[r2SCAN ΔSCF] amorphous ternary oxide containing indium and zinc in a mole ratio of 1 to 2, Zn atom (neighbours O at 1.93, 1.97, 2.02 and 2.09 Å; nearest metal Zn at 2.65 Å), pristine structure from quench run 3 (remark: not checked against measurements; a learned potential made the glass): Zn 2p chemical shift in binding energy, referenced to the average of all Zn sites in the defect-free film = 0.15 eV
[HSE06 ΔSCF on r2SCAN geometries] amorphous In-Zn oxide (In:Zn = 1:1), Zn atom (neighbours O at 1.93, 2.00, 2.01 and 2.05 Å; nearest metal Zn at 3.02 Å), defect-free, quenched sample 6 (remark: not checked against measurements; a learned potential made the glass): Zn 2p chemical shift in binding energy, referenced to the average of all Zn sites in the defect-free film = 0.24 eV
[HSE06 ΔSCF on r2SCAN geometries] amorphous ternary oxide containing gallium and zinc in a mole ratio of 1 to 1, Zn atom (neighbours O at 1.96, 1.97, 2.04 and 2.05 Å; nearest metal Zn at 2.65 Å; 3.93 Å from the defect) at an O vacancy (charge +2; the missing O was bonded to 2 Ga and 1 Zn; nearest metals Ga at 3.0 Å, Zn at 3.0 Å, Ga at 3.0 Å, Ga at 3.0 Å and Ga at 3.7 Å) (remark: not checked against measurements; a learned potential made the glass; includes a lasting rearrangement of the glass; without the cell's charged background, about 0.2 eV higher per unit of positive charge): Zn 2p chemical shift in binding energy, referenced to the average of all Zn sites in the defect-free film = 0.14 eV
[r2SCAN ΔSCF] amorphous indium gallium zinc oxide with an atomic ratio of In:Ga:Zn = 1:3:6, Zn atom (neighbours O at 1.90, 1.90 and 2.00 Å; H at 1.63 Å; nearest metal Zn at 2.82 Å; 1.63 Å from the defect) at interstitial H (charge -1; as H on metal; nearest metals Zn at 1.6 Å, Zn at 1.7 Å, Zn at 2.8 Å, Zn at 2.8 Å and Ga at 2.9 Å) (remark: not checked against measurements; a learned potential made the glass; usually not the lowest form at this charge; includes a lasting rearrangement of the glass; without the cell's charged background, about 0.2 eV higher per unit of positive charge): Zn 2p chemical shift in binding energy, referenced to the average of all Zn sites in the defect-free film = -0.30 eV
[r2SCAN ΔSCF] amorphous ternary oxide containing indium and zinc in a mole ratio of 1 to 5, Zn atom (neighbours O at 2.00, 2.02 and 2.08 Å; H at 1.67 Å; nearest metal Zn at 2.58 Å; 1.67 Å from the defect) at an O vacancy holding one H (charge -1; as H on metal; the missing O was bonded to 4 Zn; nearest metals Zn at 1.7 Å, Zn at 1.8 Å, Zn at 1.9 Å, Zn at 2.1 Å and Zn at 3.2 Å) (remark: not checked against measurements; a learned potential made the glass; it may ionize in a larger cell; metals trap two of the electrons, and in HSE06 such forms are almost never as stable as charge +1; without the cell's charged background, about 0.2 eV higher per unit of positive charge): Zn 2p chemical shift in binding energy, referenced to the average of all Zn sites in the defect-free film = -0.06 eV
[HSE06 ΔSCF on r2SCAN geometries] amorphous indium gallium zinc oxide with an atomic ratio of In:Ga:Zn = 3:1:1, Zn atom (neighbours O at 1.96, 1.99, 2.04 and 2.43 Å; H at 1.60 Å; nearest metal Ga at 2.91 Å; 1.6 Å from the defect) at an O vacancy holding one H (charge -1; as H on metal; the missing O was bonded to 2 In and 2 Zn; nearest metals Zn at 1.7 Å, Zn at 1.9 Å, In at 2.4 Å, Zn at 2.5 Å and Ga at 3.2 Å) (remark: not checked against measurements; a learned potential made the glass; it may ionize in a larger cell; metals trap two of the electrons, and in HSE06 such forms are almost never as stable as charge +1; includes a lasting rearrangement of the glass; without the cell's charged background, about 0.2 eV higher per unit of positive charge): Zn 2p chemical shift in binding energy, referenced to the average of all Zn sites in the defect-free film = -0.06 eV
[HSE06 ΔSCF] a-Al2O3/a-InGaZn4O7 stack, Zn atom (bonded to 1 N at 1.88 Å and 2 O at 1.96 to 2.11 Å; bonded to the added N; 2.8 Å into the amorphous InGaZn4O7 from the interface) at an O vacancy with added N (charge -1; 2.1 Å into the amorphous InGaZn4O7 from the interface) in a stack (remark: atoms' shifts narrowly missed their lab check; one small model of the interface): Zn 2p binding energy shift with respect to the same atom without the defect = -0.90 eV
[r2SCAN ΔSCF] zinc-blende ZnSe, V_{Zn} center, charge -2, atom: Zn with 4 Se at 2.38 to 2.49 Å, 3.9 Å from the defect (remark: such values missed their lab check, which had only other elements): ΔBE(Zn 2p) vs. defect-free bulk = -0.79 eV, initial-state term of ΔE_B(Zn 2p) (defective minus perfect crystal) = -0.79 eV, final-state contribution to the Zn 2p core-level shift relative to the perfect crystal = 0.00 eV
[HSE06 ΔSCF on r2SCAN geometries] amorphous ternary oxide containing indium and zinc in a mole ratio of 1 to 3, Zn atom (neighbours O at 1.81, 1.90 and 1.92 Å; nearest metal Zn at 2.76 Å; 2.36 Å from the defect) at an O vacancy (charge +2; the missing O was bonded to 1 In and 3 Zn; nearest metals Zn at 2.4 Å, In at 2.4 Å, Zn at 2.5 Å, Zn at 2.7 Å and Zn at 2.9 Å) (remark: not checked against measurements; a learned potential made the glass; without the cell's charged background, about 0.2 eV higher per unit of positive charge): Zn 2p chemical shift in binding energy, referenced to the average of all Zn sites in the defect-free film = 1.02 eV
[LAK ΔSCF on r2SCAN geometries] amorphous ternary oxide containing gallium and zinc in a mole ratio of 1 to 2, Zn atom (with a share of the trapped electrons; neighbours O at 1.94, 2.08 and 2.15 Å; nearest metal Zn at 2.46 Å; 4.96 Å from the defect) at interstitial H (charge -1; as a hydroxyl; nearest metals Zn at 2.4 Å, Zn at 2.4 Å, Zn at 2.7 Å, Zn at 2.9 Å and Ga at 3.3 Å) (remark: not checked against measurements; a learned potential made the glass; metals trap two of the electrons, and in HSE06 such forms are almost never as stable as charge +1; includes a lasting rearrangement of the glass; without the cell's charged background, about 0.2 eV higher per unit of positive charge): Zn 2p chemical shift in binding energy, referenced to the average of all Zn sites in the defect-free film = 0.06 eV
[r2SCAN ΔSCF] amorphous indium gallium zinc oxide with an atomic ratio of In:Ga:Zn = 1:1:4, Zn atom (with a share of the trapped electrons; neighbours O at 1.95, 2.03 and 2.05 Å; nearest metal Ga at 2.41 Å; 2.92 Å from the defect) at an O vacancy holding one H (charge -1; as H on metal; the missing O was bonded to 2 Ga and 2 Zn; nearest metals Zn at 1.3 Å, Ga at 1.9 Å, Ga at 2.4 Å, Zn at 2.5 Å and Zn at 2.9 Å) (remark: not checked against measurements; a learned potential made the glass; metals trap two of the electrons, and in HSE06 such forms are almost never as stable as charge +1; without the cell's charged background, about 0.2 eV higher per unit of positive charge): Zn 2p chemical shift in binding energy, referenced to the average of all Zn sites in the defect-free film = -0.10 eV
[LAK ΔSCF on r2SCAN geometries] amorphous ternary oxide containing gallium and zinc in a mole ratio of 5 to 1, Zn atom (neighbours O at 1.89, 1.92, 1.98 and 2.01 Å; nearest metal Ga at 2.86 Å), pristine structure from quench run 5 (remark: not checked against measurements; a learned potential made the glass): Zn 2p chemical shift in binding energy, referenced to the average of all Zn sites in the defect-free film = -0.02 eV
[LAK ΔSCF on r2SCAN geometries] amorphous indium gallium zinc oxide with an atomic ratio of In:Ga:Zn = 1:2:1, Zn atom (with a share of the trapped electrons; neighbours O at 1.94, 1.97 and 2.04 Å; nearest metal In at 2.66 Å; 1.74 Å from the defect) at an O vacancy (charge 0; the missing O was bonded to 2 In, 1 Ga and 1 Zn; nearest metals Zn at 1.7 Å, In at 2.1 Å, In at 2.1 Å, Ga at 2.5 Å and In at 3.3 Å) (remark: not checked against measurements; a learned potential made the glass): Zn 2p chemical shift in binding energy, referenced to the average of all Zn sites in the defect-free film = -0.56 eV
[r2SCAN ΔSCF] amorphous ternary oxide containing indium and zinc in a mole ratio of 5 to 1, Zn atom (neighbours O at 1.90, 1.92 and 1.95 Å; H at 1.74 Å; nearest metal In at 2.84 Å; 1.74 Å from the defect) at interstitial H (charge -1; as H on metal; nearest metals Zn at 1.7 Å, In at 2.2 Å, In at 2.4 Å, Zn at 3.1 Å and In at 3.1 Å) (remark: not checked against measurements; a learned potential made the glass; usually not the lowest form at this charge; includes a lasting rearrangement of the glass; without the cell's charged background, about 0.2 eV higher per unit of positive charge): Zn 2p chemical shift in binding energy, referenced to the average of all Zn sites in the defect-free film = 0.03 eV
[LAK ΔSCF on r2SCAN geometries] amorphous ternary oxide containing gallium and zinc in a mole ratio of 2 to 1, Zn atom (neighbours O at 1.87, 1.92, 1.94 and 2.46 Å; nearest metal Ga at 2.82 Å; 2.81 Å from the defect) at interstitial H (charge +1; as a hydroxyl; nearest metals Ga at 2.3 Å, Ga at 2.5 Å, Ga at 2.5 Å, Ga at 2.7 Å and Zn at 2.8 Å) (remark: not checked against measurements; a learned potential made the glass; includes a lasting rearrangement of the glass; without the cell's charged background, about 0.2 eV higher per unit of positive charge): Zn 2p chemical shift in binding energy, referenced to the average of all Zn sites in the defect-free film = 0.62 eV
[LAK ΔSCF on r2SCAN geometries] amorphous indium gallium zinc oxide with an atomic ratio of In:Ga:Zn = 5:1:3, Zn atom (with a share of the trapped electrons; neighbours O at 1.95, 1.99 and 2.05 Å; nearest metal In at 2.54 Å; 4.71 Å from the defect) at interstitial H (charge -1; as a hydroxyl; nearest metals Zn at 2.3 Å, In at 2.6 Å, Ga at 2.8 Å, In at 2.9 Å and Zn at 3.0 Å) (remark: not checked against measurements; a learned potential made the glass; it may ionize in a larger cell; metals trap two of the electrons, and in HSE06 such forms are almost never as stable as charge +1; without the cell's charged background, about 0.2 eV higher per unit of positive charge): Zn 2p chemical shift in binding energy, referenced to the average of all Zn sites in the defect-free film = -0.16 eV
[HSE06 ΔSCF on r2SCAN geometries] amorphous ternary oxide containing gallium and zinc in a mole ratio of 1 to 5, Zn atom (neighbours O at 1.93, 1.99 and 2.13 Å; H at 1.61 Å; nearest metal Ga at 2.69 Å; 1.61 Å from the defect) at an O vacancy holding one H (charge -1; as H on metal; the missing O was bonded to 1 Ga and 3 Zn; nearest metals Ga at 1.6 Å, Zn at 1.8 Å, Zn at 2.1 Å, Zn at 2.7 Å and Ga at 3.2 Å) (remark: not checked against measurements; a learned potential made the glass; metals trap two of the electrons, and in HSE06 such forms are almost never as stable as charge +1; without the cell's charged background, about 0.2 eV higher per unit of positive charge): Zn 2p chemical shift in binding energy, referenced to the average of all Zn sites in the defect-free film = 0.38 eV